DFT results

compound & space group & functional & m$_e$* [mₑ] \\
\hline
Rb$_3$Ca$_2$Br$_3$Cl$_4$ & Immm, no. 71 & r²SCAN+rVV10 & 0.43 \\
CsBaAs3 & C2/m & r²SCAN+rVV10 & 0.78 \\
Mn$_3$PS$_8$ & R-3m, no. 166 & r²SCAN+rVV10 & 0.92 \\
LiYBe$_2$H$_8$ & P-3m1, no. 164 & r²SCAN & 0.71 \\
Co$_2$(SeO$_3$)F$_2$ & Pnma, no. 62 & r²SCAN+U & 21.00 \\
Ca$_5$MnS$_6$ & C2/m, no. 12 & r²SCAN & 0.56 \\
Pb2CuPuO8 & C2/m & r²SCAN & 0.95 \\
beryl (Be$_3$Al$_2$Si$_6$O$_{18}$) & - & r²SCAN & 0.54 \\
Rb$_3$NiH$_5$ & P4/mbm, no. 127 & r²SCAN & 1.30 \\
Sc$_2$S$_3$ & R-3, no. 148 & r²SCAN & 1.30 \\
BaCdAs$_2$O$_7$ & P-1, no. 2 & r²SCAN & 0.42 \\
KAg$_2$RhF$_6$ & R-3, no. 148 & r²SCAN & 0.61 \\
ZnMn2SnO6 & R3 & r²SCAN+U & 1.20 \\
K$_2$AgBr$_4$ & P4/mmm, no. 123 & r²SCAN+rVV10 & 1.40 \\
SrMgMn(PO$_4$)$_2$ & P-1, no. 2 & r²SCAN+U & 0.50 \\
Sr$_3$ZnRu$_2$O$_9$ & P-3m1, no. 164 & r²SCAN & 3.20 \\